Computed values

HSE06 run on interstitial H near the interface of nitrided SiO2 on 4H-SiC(11-20), 1.5 Å into the amorphous SiO2 from interface 2, bonded to 1 N at charge +1, bonded to 1 Si at charge -1 (remark: one site in one model; the defect moves or rebonds away from this site; its depth differs with its charge; this method missed its lab check) finished: effective correlation energy U (negative for negative-U behavior), charge state 0 = -1.93 eV
DD-PBE0 run on an interstitial O2 molecule in amorphous In-Ga oxide (In:Ga = 1:2), at a site beside a void where it rests at charge 0 as a triplet O2 molecule, with O bonded to no metal, and O bonded to no metal (remark: a learned potential made the glass; not checked against measurements, and a related check on crystals missed; one site in one model; includes a lasting rearrangement of the glass) finished: effective correlation energy U = 0.24 eV
HSE06 run on an O vacancy near the interface of HfO2 on Si(001), 6.5 Å into the amorphous HfO2 from interface 1, the upper (001) face of Si against HfO2, at a site bonded to 3 Hf (remark: one site in one model; a lower structure may be missing; this method missed its lab check) finished: effective correlation energy U (negative for negative-U behavior), charge state +1 = 0.50 eV
r2SCAN run on interstitial H near the interface of amorphous Al2O3 on amorphous InGa3Zn2O8, 0.6 Å into the amorphous InGa3Zn2O8 from interface 1, bonded to 1 O at charge +1, bonded to 1 Zn at charge -1 (remark: one site in one model; its depth differs with its charge; the same calculation in HSE06 missed its lab check) finished: effective correlation energy U (negative for negative-U behavior), charge state 0 = -3.57 eV
HSE06 (relaxed in HSE06) run on interstitial O in amorphous In-Zn oxide (In:Zn = 1:1), at a site where it rests at charge 0 as a peroxide ion, with O bonded to Zn at 1.97 Å, In at 2.33 Å, In at 2.40 Å, and O bonded to In at 2.17 Å, Zn at 2.35 Å, In at 2.38 Å (remark: a learned potential made the glass; not checked against measurements, and a related check on crystals missed; one site in one model) finished: effective correlation energy U = -0.67 eV
HSE06 run on an interstitial O2 molecule in amorphous In-Ga-Zn oxide (In:Ga:Zn = 4:1:1), mean over sites beside voids (remark: a learned potential made the glass; not checked against measurements, and a related check on crystals missed) finished: effective correlation energy U = 0.21 eV
DD-PBE0 run on peroxide defect (q = +2) formed by hole self-trapping in amorphous In-Zn oxide with In:Zn = 2:1, on atoms within a few Å of an O site at the top of the valence band, originally bonded to Zn at 1.89 Å, Zn at 1.90 Å, Zn at 1.94 Å, Zn at 2.02 Å (remark: a learned potential made the glass; not checked against measurements, and a related check on crystals missed; a single hole may be bound too weakly; one site in one model; includes a lasting rearrangement of the glass; a lower form of another sort isn't counted) finished: effective correlation energy U = -1.16 eV
r2SCAN run on V_N defect in the interface region of SiO₂ on GaN(1-100), 4.4 Å into the GaN from interface 2, at a site bonded to 4 Ga (remark: one site in one model; the same calculation in HSE06 missed its lab check) finished: effective correlation energy U (negative for negative-U behavior), charge state +2 = 0.01 eV, effective correlation energy U (negative for negative-U behavior), charge state +1 = 2.49 eV, effective correlation energy U (negative for negative-U behavior), charge state 0 = 0.25 eV
r2SCAN run on O_i defect in amorphous In-Ga-Zn oxide, cation ratio In:Ga:Zn = 10:1:1, at a site where it rests at charge 0 as a peroxide ion, with O bonded to In at 2.13 Å, In at 2.20 Å, and O bonded to In at 2.14 Å, In at 2.29 Å, In at 2.47 Å (remark: a learned potential made the glass; not checked against measurements, and a related check on crystals missed; a single hole may be bound too weakly; one site in one model) finished: effective correlation energy U = 0.41 eV
HSE06 run on interstitial O in amorphous In-Ga oxide (In:Ga = 2:1), at a site where it rests at charge 0 as a peroxide ion, with O bonded to Ga at 1.98 Å, In at 2.26 Å, and O bonded to In at 2.22 Å, In at 2.24 Å (remark: a learned potential made the glass; not checked against measurements, and a related check on crystals missed; a single hole may be bound too weakly; one site in one model) finished: effective correlation energy U = -0.84 eV
HISS run on H_i near the SiO₂/Si₀.₇₅Ge₀.₂₅(001) interface, Si₀.₇₅Ge₀.₂₅ strained to Si, 3.9 Å into the Si0.75Ge0.25 from interface 2, bonded to 2 Si at charge +1, bonded to 1 Si at charge -1 (remark: one site in one model; the same calculation in HSE06 missed its lab check) finished: effective correlation energy U (negative for negative-U behavior), charge state 0 = -0.13 eV
HISS run on interstitial H near the interface of SiO2 on Si(111), 5.3 Å into the amorphous SiO2 from interface 2, bonded to 1 O at charge +1, bonded to 1 Si at charge -1 (remark: one site in one model; the same calculation in HSE06 missed its lab check) finished: effective correlation energy U (negative for negative-U behavior), charge state 0 = -0.48 eV
HSE06 (relaxed in HSE06) run on O_i defect in amorphous Ga-Zn oxide, cation ratio Ga:Zn = 1:1, at a site where it rests at charge 0 as a peroxide ion, with O bonded to Ga at 1.88 Å, Zn at 1.99 Å, and O bonded to Zn at 1.98 Å, Zn at 1.98 Å (remark: a learned potential made the glass; not checked against measurements, and a related check on crystals missed; one site in one model) finished: effective correlation energy U = -0.70 eV
HSE06 (relaxed in HSE06) run on O_i defect in amorphous Ga-Zn oxide, cation ratio Ga:Zn = 1:2, at a site where it rests at charge 0 as a peroxide ion, with O bonded to Ga at 1.89 Å, Zn at 1.98 Å, and O bonded to Zn at 1.96 Å, Zn at 1.98 Å (remark: a learned potential made the glass; not checked against measurements, and a related check on crystals missed; one site in one model) finished: effective correlation energy U = -0.29 eV
HSE06 run on As dangling bond bonded to three Ga in the HfO₂/GaAs(110) interfacial region, 1.1 Å into the GaAs from interface 2, the lower (110) face of GaAs against HfO2 (remark: one site in one model; this method failed its lab check on Si and SiC) finished: effective correlation energy U (negative for negative-U behavior), charge state 0 = 0.72 eV
r2SCAN run on missing N atom near the SiO₂-on-Si₃N₄ interface, 0.7 Å into the amorphous Si3N4 from interface 1, at a site bonded to 3 Si (remark: one site in one model; the defect moves or rebonds away from this site; the same calculation in HSE06 missed its lab check) finished: effective correlation energy U (negative for negative-U behavior), charge state 0 = -0.46 eV
HISS run on an O vacancy near the interface of amorphous Al2O3 on amorphous InGaZnO4, 5.1 Å into the amorphous Al2O3 from interface 1, at a site bonded to 4 Al (remark: one site in one model; a nearby site is lower; a lower state of another sort isn't counted; a lower structure may be missing; the same calculation in HSE06 missed its lab check) finished: effective correlation energy U (negative for negative-U behavior), charge state +1 = -0.14 eV
r2SCAN run on N on O's site in amorphous In2O3, at an O site originally bonded to In at 2.12 Å, In at 2.13 Å, In at 2.26 Å, In at 2.36 Å (remark: a learned potential made the glass; not checked against measurements, and a related check on crystals missed; a single hole may be bound too weakly; one site in one model) finished: effective correlation energy U = -0.09 eV
r2SCAN run on near-interface oxygen vacancy in a-Al₂O₃/a-InGaZn₄O₇, 4.1 Å into the amorphous Al2O3 from interface 1, at a site bonded to 3 Al (remark: one site in one model; the defect moves or rebonds away from this site; not converged with the cell's size; a lower structure may be missing; the same calculation in HSE06 missed its lab check) finished: effective correlation energy U (negative for negative-U behavior), charge state +1 = -1.68 eV
HSE06 run on an O vacancy near the interface of monoclinic HfO2(001) on amorphous SiO2, 4.8 Å into the amorphous SiO2 from interface 1, at a site bonded to 2 Si (remark: one site in one model; this method missed its lab check) finished: effective correlation energy U (negative for negative-U behavior), charge state +1 = -0.67 eV
TASK run on near-interface oxygen vacancy in a-ZrO₂/a-SiO₂, 5.6 Å into the amorphous ZrO2 from interface 1, at a site bonded to 3 Zr (remark: one site in one model; a lower structure may be missing; the same calculation in HSE06 missed its lab check) finished: effective correlation energy U (negative for negative-U behavior), charge state +1 = 0.62 eV
HSE06 (relaxed in HSE06) run on self-trapped hole center in the peroxide configuration (q = +2) in amorphous In-Ga-Zn oxide (1:2:1 cation ratio), on atoms within a few Å of an O site at the top of the valence band, originally bonded to Ga at 1.92 Å, Zn at 1.92 Å, Zn at 1.95 Å, In at 2.41 Å (remark: a learned potential made the glass; not checked against measurements, and a related check on crystals missed; one site in one model; includes a lasting rearrangement of the glass) finished: effective correlation energy U = -0.56 eV
DD-PBE0 run on interstitial O in amorphous In-Ga oxide (In:Ga = 3:1), at a site where it rests at charge 0 as a peroxide ion, with O bonded to In at 2.12 Å, In at 2.13 Å, In at 2.63 Å, and O bonded to In at 2.16 Å, In at 2.41 Å, In at 2.54 Å (remark: a learned potential made the glass; not checked against measurements, and a related check on crystals missed; a single hole may be bound too weakly; one site in one model) finished: effective correlation energy U = -0.96 eV
TASK run on near-interface interstitial H atom in the Al₂O₃-on-GaN(0001) stack, 3.7 Å into the amorphous Al2O3 from interface 1, the Ga face, (0001), of GaN against Al2O3, bonded to 1 O at charge +1, bonded to 1 Al at charge -1 (remark: one site in one model; its depth differs with its charge; the same calculation in HSE06 missed its lab check) finished: effective correlation energy U (negative for negative-U behavior), charge state 0 = -4.04 eV